monoclinic tungsten chromium oxide (W3CrO12) (#8), P = 5 GPa by DFT-PBEsol (remark: doubtful) → hole mass (harmonic mean over directions) 1.608 m_e